First-principles data

According to r²SCAN, a Ga atom (neighbours O at 1.81, 1.87 and 1.87 Å; H at 1.60 Å; nearest metal Zn at 3.04 Å; 1.6 Å from the defect) at an O vacancy holding two H (charge +2; as one H on metal and a hydroxyl; the missing O was bonded to 2 In, 1 Ga and 1 Zn; nearest metals Ga at 1.8 Å, In at 2.2 Å, Zn at 2.5 Å, In at 2.5 Å and In at 3.6 Å) in amorphous phase of In-Ga-Zn-O with 2:3:1 cation stoichiometry (remark: not checked against measurements; a learned potential made the glass; without the cell's charged background, about 0.2 eV higher per unit of positive charge; with the core hole its sign may differ) has an initial-state Ga 1s core-level binding energy shift relative to the Ga average in the defect-free film of 0.39 eV and an initial-state Ga 1s core-level binding energy shift relative to the same atom in the defect-free structure of 0.56 eV.
According to r²SCAN, a Ga atom (bonded to 5 O; 2.17 Å from the defect) at an O vacancy (charge 0; the missing O was bonded to 2 In and 1 Ga; nearest metals In at 1.7 Å, In at 1.8 Å, Ga at 2.2 Å, Ga at 2.9 Å and In at 3.4 Å) in amorphous InGaZnO4 of low density (5.24 g/cm³) (remark: not checked against measurements; a learned potential made the glass; with the core hole its sign may differ) has an initial-state Ga 1s core-level binding energy shift relative to the Ga average in the defect-free film of 0.23 eV and an initial-state Ga 1s core-level binding energy shift relative to the same atom in the defect-free structure of -0.36 eV.
According to r²SCAN, a Ga atom (bonded to 5 O; 2.44 Å from the defect) at interstitial H (charge -1; as H on metal; nearest metals Ga at 1.6 Å, Ga at 2.4 Å, Ga at 2.9 Å, Ga at 3.0 Å and Zn at 3.1 Å) in amorphous Ga-Zn mixed oxide with a molar Ga-to-Zn ratio of 5:1 (remark: not checked against measurements; a learned potential made the glass; usually not the lowest form at this charge; without the cell's charged background, about 0.2 eV higher per unit of positive charge; with the core hole its sign may differ) has an initial-state Ga 1s core-level binding energy shift relative to the Ga average in the defect-free film of 0.02 eV and an initial-state Ga 1s core-level binding energy shift relative to the same atom in the defect-free structure of 0.00 eV.
At the r²SCAN level, a Ga atom (bonded to 6 O; to 5 O without the defect; 3.68 Å from the defect) at an O vacancy (charge +2; the missing O was bonded to 3 Ga; nearest metals Ga at 1.7 Å, Ga at 2.0 Å, Ga at 2.0 Å, Ga at 3.0 Å and Ga at 3.5 Å) in amorphous Ga2O3 (remark: not checked against measurements; a learned potential made the glass; includes a lasting rearrangement of the glass; without the cell's charged background, about 0.2 eV higher per unit of positive charge; with the core hole its sign may differ) shows an initial-state Ga 1s core-level binding energy shift relative to the Ga average in the defect-free film of 0.01 eV and an initial-state Ga 1s core-level binding energy shift relative to the same atom in the defect-free structure of 0.21 eV.
At the r²SCAN level, a Ga atom (bonded to 4 O; 2.95 Å from the defect) at an O vacancy holding two H (charge +2; as one H on metal and a hydroxyl; the missing O was bonded to 1 In and 2 Ga; nearest metals Ga at 1.6 Å, In at 2.1 Å, Ga at 2.7 Å, Ga at 3.0 Å and In at 3.2 Å) in amorphous In-Ga mixed oxide with a molar In-to-Ga ratio of 1:1 (remark: not checked against measurements; a learned potential made the glass; without the cell's charged background, about 0.2 eV higher per unit of positive charge; with the core hole its sign may differ) shows an initial-state Ga 1s core-level binding energy shift relative to the Ga average in the defect-free film of -0.07 eV and an initial-state Ga 1s core-level binding energy shift relative to the same atom in the defect-free structure of 0.03 eV.
At the r²SCAN level, a Ga atom (bonded to 5 O; 3.58 Å from the defect) at an O vacancy (charge 0; the missing O was bonded to 1 Ga and 3 Zn; nearest metals Zn at 1.4 Å, Ga at 1.6 Å, Zn at 2.0 Å, Zn at 2.0 Å and Ga at 3.1 Å) in amorphous phase of In-Ga-Zn-O with 1:3:2 cation stoichiometry (remark: not checked against measurements; a learned potential made the glass; with the core hole its sign may differ) shows an initial-state Ga 1s core-level binding energy shift relative to the Ga average in the defect-free film of -0.03 eV and an initial-state Ga 1s core-level binding energy shift relative to the same atom in the defect-free structure of -0.06 eV.
According to r²SCAN, a Ga atom (neighbours O at 1.89, 1.90, 1.96, 1.97 and 2.05 Å; nearest metal Ga at 2.89 Å) in amorphous In-Ga mixed oxide with a molar In-to-Ga ratio of 1:5 (defect-free, quenched sample 1) (remark: not checked against measurements; a learned potential made the glass) has an initial-state Ga 1s core-level binding energy shift relative to the Ga average in the defect-free film of -0.06 eV.
According to r²SCAN, a Ga atom (neighbours O at 1.89, 1.92, 1.99 and 2.08 Å; H at 1.58 Å; nearest metal Zn at 2.88 Å; 1.58 Å from the defect) at an O vacancy holding two H (charge 0; as two H on metals; the missing O was bonded to 2 Ga and 1 Zn; nearest metals Ga at 1.9 Å, Zn at 1.9 Å, Ga at 2.2 Å, Ga at 2.8 Å and In at 3.6 Å) in amorphous phase of In-Ga-Zn-O with 2:1:1 cation stoichiometry (remark: not checked against measurements; a learned potential made the glass; includes a lasting rearrangement of the glass; with the core hole its sign may differ) has an initial-state Ga 1s core-level binding energy shift relative to the Ga average in the defect-free film of -0.12 eV and an initial-state Ga 1s core-level binding energy shift relative to the same atom in the defect-free structure of -0.22 eV.